DFT results

rhombohedral Sb, [11-20] axis strained uniaxially by +1% by PBEsol (remark: doubtful: the average over energy may be far from the value at the Fermi level itself, and can even change the other way) => density of states within about 0.2 eV of the Fermi energy 0.073 states/eV per atom
Sr2HfNbO6 (P4/mmm), +2.25% strain along [110], no Poisson relaxation by PBE => density of states within about 0.2 eV of the Fermi energy 0.280 states/eV per atom, strain energy per atom 6.847 meV atom⁻¹, uniaxial normal stress (compression negative) 6.534 GPa
Pt2Si (I4/mmm), -0.5% isotropic strain within the (001) plane by PBEsol+SOC => density of states within about 0.2 eV of the Fermi energy 0.245 states/eV per atom, mean Fermi velocity ⟨vF⟩ 10.04 10⁵ m/s
HfN (Fm-3m), on the lattice of TiN by PBEsol => density of states within about 0.2 eV of the Fermi energy 0.242 states/eV per atom, mean Fermi velocity ⟨vF⟩ 12.93 10⁵ m/s, G_Hill 269.9 GPa, Young's modulus (Voigt–Reuss–Hill average) 709.5 GPa, elastic stiffness c11 1466 GPa, elastic stiffness c12 222.0 GPa; vs lab value: unstrained HfN (cubic, Fm-3m): shear modulus 202 GPa; unstrained HfN (fcc, Fm-3m): Young's modulus 530 GPa
PtCu (P3m1), +2.25% biaxial strain in the (0001) plane, other dimensions held by LDA => density of states within about 0.2 eV of the Fermi energy 0.594 states/eV per atom, strain energy per atom 22.40 meV atom⁻¹, mean in-plane stress σ∥ (positive = tensile) 11.52 GPa
GeMo3C3Sn (P3m1) by PBE => density of states within about 0.2 eV of the Fermi energy 0.529 states/eV per atom
FeNbSe4 (P-6m2) by LDA => density of states within about 0.2 eV of the Fermi energy 0.709 states/eV per atom, near-EF spin polarization -14.05 %, highest spin moment of any atom 1.704 μ_B
ordered W0.4Mo0.6 (C2/m), [001] axis strained uniaxially by +1% by r2SCAN => density of states within about 0.2 eV of the Fermi energy 0.506 states/eV per atom, strain energy per atom 1.479 meV atom⁻¹, uniaxial normal stress (compression negative) 3.084 GPa